Simulation summary

Calculations on the reaction CH3CH* + O* → CH3C* + OH* on the Mo(111) surface with r²SCAN+rVV10//rev-vdW-DF2 (remark: the same calculation in rev-vdW-DF2 missed its lab check) yield an activation energy Ea (reference: reactants adsorbed separately) of 0.74 eV.